r2SCAN+SOC predicts that SrZn2InGa(100) (I4mm) (thickness t = 6.6 Å) has a WF of 3.65 eV. PBEsol gives Pt_Ag in La3Rh2Ag2Ge4 (Immm) (site fraction 1/6) (remark: doubtful: it relaxed to a cell whose proportions differ from the given one's by over 8%) a ΔE_sub of -1.51 eV. BLYP gives Hf3ZrTa2W2Si4 (Pm) (remark: doubtful: it includes the strain energy of another functional's geometry) an E_mix (ref. Hf2TaWSi2 and Zr2TaWSi2, both Pmn21) of 0.140 meV atom⁻¹. PBEsol gives Ti_Sc in ScRh3C (Pm-3m) (site fraction 1/8) a calculated gap between the highest occupied and lowest unoccupied levels of 0.000 eV. r2SCAN gives Cu2CdSiS2Te2 (C2) a unit-cell parameter a of 12.28 Å, a unit cell dimension b of 5.807 Å and a lattice parameter c of 5.794 Å. LDA gives Zr2ZnIn(100) (I4/mmm) (thickness t = 6.5 Å) a WF of 3.99 eV. r2SCAN predicts that neutral V_La in CaLaRh2 (P4/mmm) (supercell size: 32 atoms, reference: pure elements) has a formation energy of 3.89 eV. r2SCAN+rVV10 gives FeSeF (P3m1) a D(E) averaged from about 0.4 eV below to about 0.4 eV above EF of 0.647 states/eV per atom, a degree of spin polarisation around EF of -48.58 % and a maximum spin magnetic moment on a single atom of 3.453 μ_B.